Q: What does harmonic transition-state theory on rev-vdW-DF2 give for H transfer to the surface (CH₂C* → CHC* + H*) on the Al-terminated Al₃Ti(110) slab with a preadsorbed C layer of 10.7 atoms nm⁻² (1.4 nm² cell) (remark: this method missed its lab check on clean surfaces' barriers; the surface itself rearranges; the layer rearranges into a higher form than its reference, and a lower one may exist; the layer rearranges into a lower form than its reference; the layer has a lower arrangement that the search missed; counts from the reactant's rearranged layer; may include a further rebuilding of the surface)?
A: The log10(k_rev/s⁻¹) at 300 °C, per site at unit coverages is 5.6.